Computed values

crystal & system & method & remark & ΔΔE_ads vs. clean surface (positive = weaker binding) [eV] \\
\hline
SiH3 adsorbed on Ru(0001) precovered with 1.9 acac per nm² & 1.59 nm² cell, acac: acetylacetonate & rev-vdW-DF2 & this method missed its lab check on clean surfaces; a bond is so stretched that an adsorbate may be little more than its pieces; the clean surface's cell may differ in width & 0.27 \\
cyclo[CCH2CH2CHCHCH2CH2CH] adsorbed on Ir(111) precovered with 5.0 O per nm² & 1.61 nm² cell & RPBE//rev-vdW-DF2 & the same calculation in rev-vdW-DF2 missed its lab check on clean surfaces; the clean surface's cell may differ in width & 0.43 \\
NH$_{3}$ on Mo(110) precovered with 1.7 ethylbenzene molecules per nm² & 1.75 nm² cell, PhEt: ethylbenzene & optB88-vdW//rev-vdW-DF2 & the same calculation in rev-vdW-DF2 missed its lab check on clean surfaces; the search may have missed a lower arrangement of the layer; the clean surface's cell may differ in width & 0.25 \\
SiH$_{3}$SiHSiH$_{3}$ adsorbed on the Si-terminated CoSi$_{2}$(111) surface precovered with 16.1 Si atoms/nm² & 1.12 nm² cell & RPBE//rev-vdW-DF2 & the same calculation in rev-vdW-DF2 missed its lab check on clean surfaces; a bond is so stretched that an adsorbate may be little more than its pieces; an adsorbed state may be short-lived & 0.41 \\